Q: What does r2SCAN+D3(BJ) give for a neutral Al-on-Ga antisite (site 1 of 3) in Ga3Al5N7P [P3m1] (48-atom cell, from the pure elements)?
A: The formation energy is -1.90 eV.

Task: estimate the PET-OMAD-S (machine-learned potential) result for a neutral missing bismuth atom (v_Bi) (site 2 of 4) in Ca4Ag3Bi8 [P-4m2] (30-atom cell, μi = μi(pure element)).
Answer: formation energy 0.79 eV

Task: estimate the DFT (r2SCAN) result for neutral sulfur on the platinum site (S_Pt) (site 2 of 2) in HfSn2Pt2S10 [P3m1] (45-atom cell, μi = μi(pure element)) (remark: doubtful: it includes the strain energy of another functional's geometry).
Answer: formation energy 3.13 eV

Q: What does r2SCAN+rVV10 give for a neutral Ni-on-Ga antisite (4-fold site) in Y2Ni4Ga3Si [P-4m2] (30-atom cell, from the pure elements)?
A: The formation energy is 0.98 eV.

Task: estimate the hybrid DFT (HSE06) result for neutral selenium on the sulfur site (Se_S) (site 2 of 2) in a sheet of Pt3TeS4Se (36-atom cell, μi = μi(pure element)).
Answer: formation energy 0.04 eV

Task: estimate the DFT-LDA result for a neutral missing indium atom (v_In) (site 2 of 3) in In3Al4P6As [Cm] (42-atom cell, μi = μi(pure element)) (remark: doubtful: it includes the strain energy of another functional's geometry).
Answer: formation energy 4.51 eV

Task: estimate the MACE-MPA-0+D3(BJ) (machine-learned potential) result for neutral silver on the potassium site (Ag_K) in CsKAgSb [P2_1/m] (32-atom cell, μi = μi(pure element)).
Answer: formation energy 1.59 eV

Q: What does DFT (PBEsol) give for a neutral missing silicon atom (v_Si) in Y8Si3Te3Se [R-3m] (30-atom cell, μi = μi(pure element))?
A: The formation energy is 2.32 eV.

Task: estimate the r2SCAN+D3(BJ) result for a neutral missing sulfur atom (v_S) (site 1 of 2) in Hf3S4Se2 [P31m] (27-atom cell, μi = μi(pure element)).
Answer: formation energy 4.57 eV

Task: estimate the hybrid DFT (HSE06) result for neutral bismuth on the gold site (Bi_Au) in Cs2AuBi [Cmcm] (32-atom cell, μi = μi(pure element)) (remark: doubtful: it includes the strain energy of another functional's geometry).
Answer: formation energy 0.94 eV

Task: estimate the optB88-vdW result for a neutral Pt vacancy (next to 8 Cu, 1 Ge and 3 Pt) in Pt4Cu5Ge [P-1] (30-atom cell, from the pure elements) (remark: doubtful: it includes the strain energy of another functional's geometry).
Answer: formation energy 0.99 eV

Q: What does vdW-DF-C09 give for a neutral missing zinc atom (v_Zn) in Sn2ZnO3 [Pmn2_1] (24-atom cell, μi = μi(pure element)) (remark: doubtful: it includes the strain energy of another functional's geometry)?
A: The formation energy is 2.39 eV.

Task: estimate the DFT (PBEsol) result for a neutral Ca-on-Pd antisite (site 2 of 4) in Ca2MnPd9 [P4/mmm] (24-atom cell, from the pure elements).
Answer: formation energy -0.31 eV

Task: estimate the DFT (r2SCAN) result for a neutral Ba vacancy in BaIr [R-3m] (28-atom cell, Ba-rich) (remark: doubtful).
Answer: formation energy 2.69 eV

Task: estimate the DFT (PBEsol) result for a neutral missing germanium atom (v_Ge) in Zr4GaGeC2 [P-6m2] (32-atom cell, μi = μi(pure element)) (remark: doubtful).
Answer: formation energy 2.63 eV

Task: estimate the r2SCAN+D3(BJ)-ATM result for neutral fluorine in an interstitial position (F_i) in MgCd3Hg4Te8 [Pmm2] (32-atom cell, μi = μi(pure element)).
Answer: formation energy -1.93 eV

Task: estimate the hybrid DFT (HSE06) result for a neutral Ta vacancy in YTa2Ni9 [R-3m] (36-atom cell, from the pure elements) (remark: doubtful: it includes the strain energy of another functional's geometry).
Answer: formation energy 2.24 eV

Q: What does r2SCAN+D3(BJ)-ATM give for a neutral missing nitrogen atom (v_N) in K2TiWN4 [I-4] (40-atom cell, μi = μi(pure element))?
A: The formation energy is 3.18 eV.

Task: estimate the r2SCAN+rVV10 result for a neutral In-on-Ga antisite (10-fold site) in Ag6InGa8 [R-3] (30-atom cell, from the pure elements) (remark: doubtful: it includes the strain energy of another functional's geometry).
Answer: formation energy 0.08 eV

Task: estimate the hybrid DFT (HSE06) result for a neutral missing molybdenum atom (v_Mo) (site 4 of 4) in TaMo3 [P4/mmm] (32-atom host supercell, Ta-rich regime) (remark: doubtful: it includes the strain energy of another functional's geometry).
Answer: formation energy 3.95 eV

Task: estimate the hybrid DFT (HSE06) result for a neutral missing iridium atom (v_Ir) (10-fold site) in TiIrGe [P-62c] (36-atom cell, μi = μi(pure element)) (remark: doubtful: it includes the strain energy of another functional's geometry).
Answer: formation energy 3.18 eV

Q: What does PET-OMat-S (machine-learned potential) give for a neutral missing calcium atom (v_Ca) in CaPd2P2 [P2/m] (30-atom cell, μi = μi(pure element))?
A: The formation energy is 2.86 eV.

Task: estimate the MS1 result for a neutral missing oxygen atom (v_O) (site 2 of 4) in CuInW2O8 [P2] (24-atom cell, μi = μi(pure element)) (remark: doubtful: it includes the strain energy of another functional's geometry).
Answer: formation energy 4.73 eV

Task: estimate the DFT (r2SCAN) result for a neutral missing ruthenium atom (v_Ru) in RuCo2Al3 [P4/mmm] (24-atom cell, μi = μi(pure element)).
Answer: formation energy 1.42 eV